Simulation summary

formula, space group, case, theory, remark, result
monoclinic ordered Sb₃Te₀.₅Se₁.₅, #6, +1.2% equibiaxial strain in (100), CHGNet 0.3.0 (machine-learned potential), -, atomic volume 31 Å^3/atom
rhombohedral SrGe₂Sb₂, #166, -, r2SCAN, -, calculated E_gap 0.0 eV
rhombohedral MnFe₃, #166, -, PET-OMat-S (machine-learned potential), -, atomic volume 11 Å^3/atom
rhombohedral Hg₂Zn₅S₇, #160, -, r2SCAN, -, harmonic average of the effective mass of holes over crystal directions 0.477 m_e; G_Hill 26.45 GPa; polycrystalline Young's modulus (Hill) 70.53 GPa; C11 103.3 GPa; C12 51.98 GPa
tetragonal Zn₂SnSiP₄, #82, -, HSE06, -, calculated E_g^dir 2.203 eV; harmonic average of the effective mass of holes over crystal directions 0.264 m_e
monoclinic Sr₂TiIrO₆, #12, with the lattice vectors of Sr₂HfIrO₆, PBEsol, -, θ_D^el 464.0 K
HfNbS2Te2, P3m1, -, LDA, -, density of states within about 0.2 eV of the Fermi energy 0.621 states/eV per atom
trigonal RhCo₅Ni₄, #156, -, PBEsol, -, magnetization M 1.1 μ_B/atom
IrPd5Ni6, Pmm2, -, MACE-MPA-0 (machine-learned potential), -, G_Hill 54.86 GPa; polycrystalline Young's modulus (Hill) 149.6 GPa; Poisson's ratio (Voigt–Reuss–Hill average) 0.363; v_L (polycrystal) 4.760 km s⁻¹; polycrystalline transverse sound velocity 2.207 km s⁻¹; θ_D^el 313.0 K
PtTe2, Pa-3, -, PET-MAD-S 1.6 (machine-learned potential), -, v_L (polycrystal) 3.145 km s⁻¹; polycrystalline transverse sound velocity 0.963 km s⁻¹; θ_D^el 111.9 K
orthorhombic Cd₄HgS₄Te, #44, -, PBEsol, -, bulk elastic modulus 56 GPa
tetragonal AgAl₂S₄, #111, "ε_biax = +1.5% in the (001) plane, all other strains zero", r²SCAN+D3(BJ)-ATM, -, density of states within about 0.2 eV of the Fermi energy 0.651 states/eV per atom; ΔE vs. the undeformed cell 3.780 meV/atom; average in-plane stress (tensile positive) 1.710 GPa
trigonal WPtS₃Se, #156, -, vdW-DF3-opt2, -, formation energy -0.5 eV per atom
B7As3Sb4, R3, -2.4% biaxial strain in the (0001) plane, r2SCAN, -, harmonic average of the effective mass of holes over crystal directions 0.226 m_e; average in-plane stress (tensile positive) -8.302 GPa
cubic SnTe₂, #227, -, r2SCAN, -, atomic volume 34 Å^3/atom
Mg2ZnCdO4, P-1, -, SCAN, doubtful: it includes the strain energy of another functional's geometry, formation energy -2.2 eV per atom